Calculated properties

Within HISS, hafnium substituting for gallium near the interface of amorphous HfO2 on amorphous InGaZnO4 (interface 1, depth 2.9 Å into a-InGaZnO4, 4 oxygen neighbors) (remark: one site in one model; shallow levels aren't counted) is found to have a lowest-formation-energy charge state across the whole amorphous InGaZnO4 band gap of 1 e.
A Hf–Be defect pair (Hf_Al–Be_Al) in 2H-AlN (charge -1, spin 1/2, about C1 symmetry, nucleus: Be with 4 N at 1.77 to 1.94 Å, part of the defect, 2.92 Å from the atom with the most spin) was studied in PBEsol on HSE06 geometries, where its ⁹Be isotropic hyperfine interaction constant a equals -1.13 MHz, its ⁹Be dipolar HFC constant A_dip (A∥ = A_iso + 2A_dip) equals -0.18 MHz, its ⁹Be nuclear quadrupolar coupling constant CQ equals 0.40 MHz and its net spin within the atom's Voronoi cell equals 0.004 electrons.
Ba/Mo co-doped tetragonal HfO2 (P42/nmc) with 3.12% Ba and 3.12% Mo on the cation sites (no applied stress, one SQS realization with cell contents Hf30BaMoO64) was studied in PBEsol (remark: the same calculation in r2SCAN+rVV10 missed its lab check), where its energy difference from the polar Pca2_1 phase, E − E(Pca2_1) equals 35.0 meV per formula unit.
Zn-doped rock-salt MgO (2 Zn replacing Mg in 16 formula units) (one quasi-random cell, stress-free, space group Fmmm) was studied in DD-PBE0 on r²SCAN+rVV10 geometries (remark: not checked against measurements), where its calculated bandgap equals 7.14 eV.
the reaction SiH2Cl2* → SiH2Cl* + Cl* on Si-terminated NbSi2(10-12) precovered with 7.8 CH3O per nm² (1.53 nm² cell) was studied in harmonic transition-state theory on r²SCAN+rVV10//rev-vdW-DF2 (remark: the same calculation in rev-vdW-DF2 missed its lab check on clean surfaces' barriers; the surface itself rearranges; an adsorbed state may be short-lived; it may split as it lands; the layer rearranges into a higher form than its reference, and a lower one may exist; only an estimate, as no saddle converged; further bonds break past the saddle), where its log10 kf(200 °C) in s⁻¹ equals -6.1, its log10 kf(300 °C) in s⁻¹ equals -3.2 and its log10 kf(400 °C) in s⁻¹ equals -1.2.
gaseous Mg(OH)(Me-amd) (name: (N,N'-dimethylacetamidinato)(hydroxo)magnesium) was studied in ωB97M-V//ωB97X-D3(BJ) (remark: not checked against measurements), where its vertical ionization potential equals 7.82 eV and its adiabatic ionization potential equals 7.58 eV.
Within r²SCAN with semicore states, an O atom (bonded to 1 In and 2 Ga at 1.81 to 2.44 Å) in amorphous In-Ga oxide (In:Ga = 1:5) (defect-free, quenched sample 5) (remark: such values missed their lab check; a learned potential made the glass) is found to have a NQCC C_Q for ¹⁷O of 6.73 MHz.
rock-salt GaN with 18.8% of the cations replaced by Mg and 6.25% of the N atoms removed for charge neutrality (no applied stress, one SQS realization with cell contents Ga39Mg9N45) was studied in r2SCAN (remark: not checked against measurements), where its a-axis length equals 4.267 Å.
Within transition-state theory on r²SCAN+rVV10, a single Ni adatom on graphene under 3% of biaxial tension (remark: this method missed its lab check on barriers) is found to have a hopping rate per path in the easiest direction at 25 °C of 9.1e+06 s⁻¹, a hopping rate per path in the easiest direction at 100 °C of 1.2e+08 s⁻¹, a hopping rate per path in the easiest direction at 250 °C of 2.5e+09 s⁻¹ and a hopping rate per path in the easiest direction at 400 °C of 1.3e+10 s⁻¹.
Within r²SCAN+rVV10, the tungsten (110) surface with a half-monolayer (2×1) oxygen overlayer in threefold hollow sites, after adsorption of 10.6 chlorine atoms per square nanometer (A = 1.13 nm² per surface cell) (remark: a rebuilt layer, which a real surface needn't reach) is found to have a N_broken (back bonds, per cell) of 9.
solid-phase FeMn2(CO)14 (molecular crystal, space group C2/m, Z = 2 in the primitive cell) was studied in rev-vdW-DF2, where its density ρ equals 1.943 g/cm3, its lattice constant along the unique axis equals 14.315 Å and its lowest optical phonon frequency ω_opt(Γ) equals 21 cm^-1.
Interstitial H (charge -1) in amorphous mixed oxide of indium, gallium and zinc in the atomic proportions 4:2:3 was studied in r2SCAN (remark: not checked against measurements; a learned potential made the glass; with the core hole its sign may differ; some sites include a lasting rearrangement of the glass; most sites probably have a lower form), where its initial-state O 1s ΔBE scatter (1σ) among 24 sites, each averaged over O within 4 Å of the defect, relative to the same atoms without the defect equals 0.08 eV.
Within r²SCAN on HSE06 geometries, a Ta–N defect pair (Ta_Hf–N_O) in polar orthorhombic HfO2 (space group Pca2_1) (charge +1, spin 1/2, on the O site with 3 Hf at a mean 2.10 Å, about C1 symmetry, nucleus: O with 3 Hf at 2.03 to 2.16 Å, 2.68 Å from the atom with the most spin) (remark: the electron may be partly the host's own) is found to have an e²qQ/h for ¹⁷O of 1.75 MHz and a net spin within the atom's Voronoi cell of 0.041 electrons.
Within r2SCAN, an In atom (bonded to 6 O; 3.68 Å from the defect) at an O vacancy (charge 0; the missing O was bonded to 3 In; nearest metals In at 1.6 Å, In at 2.0 Å, In at 2.4 Å, Zn at 3.1 Å and In at 3.5 Å) in a-InZnO (In:Zn = 2:1) (remark: such values missed their lab check, which had only other elements; a learned potential made the glass) is found to have an indium-115 quadrupolar coupling C_Q of -93 MHz and a ηQ of 0.41.
Within harmonic transition-state theory on optB88-vdW//rev-vdW-DF2, the reaction (CH3)2NNH2* → N(CH3)2* + NH2* on Mo(110) precovered with 10.7 O per nm² (1.12 nm² cell) (remark: the same calculation in rev-vdW-DF2 missed its lab check on clean surfaces' barriers; the layer has a lower arrangement that the search missed; any barrier to entering the layer is left out) is found to have a log10(sr) at 300 °C, with sr the reactive sticking coefficient without blocking by the layer of 0.0.
Within r²SCAN+rVV10, an N atom (in C7H12NOZr; bonded to 2 C and Zr, and to Ga of the surface) of the adsorbed product of the step O-Zr(C5H5)(NMe2)2* + H2O → O-Zr(C5H5)(NMe2)(OH)* + HNMe2 (earlier: ZrCp(NMe2)3 binds at O-H and loses NMe2 as HNMe2) on amorphous InGaZnO4 with 6.9 OH groups/nm² (θ = 0.86 nm⁻²) (remark: one small patch, and a learned potential made the glass; the surface is metastable, as it has a lower form; the product may have lower forms) is found to have a length of the N–C bond of 1.48 Å, a length of the N–Zr bond of 2.40 Å, a distance from adsorbate N to the bonded surface Ga atom of 1.96 Å and a height relative to the topmost heavy atom of the surface before adsorption of 0.8 Å.
A Li–In defect pair (Li_Ga–In_Ga) in alpha-GaN (charge -1, spin 1/2, about Cs symmetry, nucleus: In with 4 N at 2.08 to 2.13 Å, part of the defect, 5.05 Å from the atom with the most spin) was studied in HSE06 (remark: the isotropic part lacks core polarization), where its ¹¹⁵In isotropic hyperfine constant equals -9.86 MHz and its ¹¹⁵In dipolar hyperfine coupling T (A∥ = A_iso + 2T) equals 3.04 MHz.
A Ge–F defect pair (Ge_Si–F_C) in 4H-SiC (4H polytype, charge 0, spin 1/2, on the hexagonal site of Si and the quasi-cubic site of C, about C1 symmetry, nucleus: Si with 4 C at 1.86 to 1.89 Å, 3.33 Å from the atom with the most spin) was studied in r²SCAN on HSE06 geometries, where its net spin within the atom's Voronoi cell equals 0.020 electrons.
Within PBEsol on r²SCAN geometries, solute Na atoms in Al (space group Fm-3m) (remark: the same calculation in r2SCAN missed its lab check on differences between solutes) is found to have an equilibrium activation enthalpy of vacancy-assisted diffusion, with its most stable site as the zero of energy of 1.22 eV.
Within TASK, hafnium substituting for gallium near the interface of amorphous HfO2 on amorphous InGa3Zn2O8 (interface 1, depth 1.3 Å into a-InGa3Zn2O8, 5 oxygen neighbors) (remark: one site in one model; shallow levels aren't counted; includes a wider rearrangement of the stack) is found to have a lowest-formation-energy charge state across the whole amorphous InGa3Zn2O8 band gap of 1 e.
A Hf atom (bonded to 1 H at 1.82 Å and 5 O at 1.95 to 2.69 Å; bonded to the added H; 2.6 Å into the amorphous Hf0.5Zr0.5O2 from the SiO2/Hf0.5Zr0.5O2 interface nearest the channel's lower face) at interstitial H (charge -1; 1.6 Å into the amorphous Hf0.5Zr0.5O2 from the SiO2/Hf0.5Zr0.5O2 interface nearest the channel's lower face) in a stack of Hf0.5Zr0.5O2/SiO2 on Si(001) was studied in HSE06 (remark: one small model of the interface; includes a wider rearrangement of the stack), where its ground-state IAO charge of Hf equals 1.42 e.
F on O's site next to Ge on Al's site in alpha-Al2O3 (space group R-3c) (charge +1, spin 1/2, about C1 symmetry, nucleus: Al with 6 O at 1.86 to 1.97 Å, 3.55 Å from the atom with the most spin) was studied in DD-PBE0 on HSE06 geometries (remark: this charge is never the stable one), where its quadrupole coupling constant CQ(²⁷Al) equals 2.11 MHz and its net spin within the atom's Voronoi cell equals 0.003 electrons.
A Mn–Ga defect pair (Mn_i–Ga_Si) in Si-I (defect charge +1, electron spin 5/2, point symmetry close to C_3v) was studied in PBEsol on HSE06 geometries, where its total gallium spin population equals 0.09 electrons, its total manganese spin population equals 3.45 electrons and its total silicon spin population equals 1.46 electrons.
CO adsorbed on clean zinc-blende ZnS(110) (molecular adsorption, coverage 0.82 nm⁻²) was studied in r²SCAN+rVV10, where its surface deformation energy equals 0.13 eV, its deformation energy of the adsorbate equals 0.00 eV, its adsorbate-slab interaction energy, excluding deformation energies equals -0.63 eV, its ΔEc,nl on adsorption (nonlocal dispersion term) equals -0.11 eV, its zero-point energy change upon adsorption (ΔZPE) equals 0.05 eV and its ω_max of the adsorbate (harmonic) equals 2221 cm^-1.
Within PBE0-D3(BJ)//ωB97X-D3(BJ), the pre-reaction complex of the gas-phase oxidative addition CuI + H2O → CuH(OH)I (singlet state) (remark: not checked against measurements) is found to have a relative enthalpy at 298 K (vs. separated reactants) of -95.3 kJ/mol.
Within rev-vdW-DF2, the band of the antisymmetric Si-C stretch of CH3 bonded to Ru and Si (one mode per cell) at the reacting site before the step SiMe3* → SiMe2* + Me* (earlier: SiMe3(NMe2) dissociates at its bond to NMe2) on uncovered (0001) face of ruthenium (A_cell = 1.0 nm²) is found to have an average bond length for the stretching mode of 1.937 Å.
BeSe (space group F-43m) ((111)[1-10] shear loading, all other σij = 0) was studied in r2SCAN, where its shear stress based on instantaneous area at a shear strain γ of 1.4% equals 0.66 GPa, its shear stress based on instantaneous area at a shear strain γ of 3.5% equals 1.65 GPa, its shear stress based on instantaneous area at a shear strain γ of 7% equals 3.23 GPa, its shear stress based on instantaneous area at a shear strain γ of 10.5% equals 4.69 GPa, its shear stress based on instantaneous area at a shear strain γ of 14% equals 6.01 GPa and its shear stress based on instantaneous area at a shear strain γ of 17.5% equals 7.16 GPa.
Within r²SCAN+rVV10, a shorted capacitor of wurtzite ZnO (0001) between CoAl(110) electrodes (8 cation planes thick, CsCl-type CoAl strained to fit the film, single domain) (remark: not checked against measurements; an interface reacted; carriers spilled into the film in r2SCAN+rVV10, so barriers and fields reflect a pinned band edge, not the interface) is found to have an out-of-plane E-field in the film (negative if depolarizing) of 6.6 MV/cm.
Within DD-r²SCAN, P on O's site in wurtzite ZnO (space group P63mc) (net spin 0 μB at charge +1 and 1 μB at charge 0) (remark: one charge is never the lowest (negative U)) is found to have a generalised configuration coordinate offset ΔQ between the +1 and 0 charge states of 8.69 amu^½ Å and a maximum atomic displacement between charge states +1 and 0 of 0.97 Å.
Within r²SCAN-D4/SMD//B3LYP-D4, Hf–O bond cleavage in Hf(OH)3-OHf(OH)3 (a cluster model of HfO2) by H3PO4 in aqueous solution (no added explicit water, 1 mol L⁻¹ etchant, pathway initiated by coordination of the incoming group at the metal) (remark: this method missed its lab check; in ωB97M-V/SMD it lies below a neighboring minimum, so is no barrier from that side; includes the metal's uptake of water; the metal may hold too few waters; forms with a further bridge, which can be much lower, were left out) is found to have a ΔG‡(TS1) vs. separated reactants (Hf–O formation, 25 °C) of -30.7 kJ/mol, a relative Gibbs energy of TS2 (hydrogen transfer, 25 °C, separated reactants as zero) of -42.4 kJ/mol and a G(TS3, H transfer) − G(isolated reactants) at 25 °C of -64.7 kJ/mol.
the aqueous cleavage of the Ge-H bond of GeH(SiH3)2-H (a cluster model of SiGe) by NH2O⁻ (3 further explicit waters, etchant at 1 mol/L, direct path with no adduct) was studied in ωB97M-V/SMD//B3LYP-D4 (remark: this method missed its lab check; ωB97M-V's barriers for Ge and SiGe are far above those from measured etch rates), where its in vacuo electronic energy contribution to the free energy of activation at 25 °C equals 43.2 kJ/mol, its solvation part of ΔG_act (continuum model, T = 25 °C) equals 35.8 kJ/mol, its ZPE part of the Gibbs barrier (25 °C) equals -6.4 kJ/mol, its thermal enthalpy contribution to the Gibbs free energy of activation at 25 °C equals 2.6 kJ/mol and its contribution of the entropy of activation to ΔG‡ at 25 °C (−TΔS‡) equals 47.4 kJ/mol.
The reaction OH* + N2H4 → NHNH2* + H2O (surface group's replacement) on hydroxylated TiO2 (anatase) (001), 4.7 terminal OH/nm^2 (lateral cell area of 1.28 nm²) was studied in HSE06-D3(BJ)//r²SCAN+rVV10 (remark: not checked against measurements; a barrierless path may exist), where its ΔE‡ (from the adsorbed state) equals 0.73 eV, its apparent barrier referenced to separated reactants equals -0.09 eV, its reverse barrier from the adsorbed products equals 0.08 eV and its overall energy barrier including desorption (largest rise from any state to a later one) equals 1.16 eV.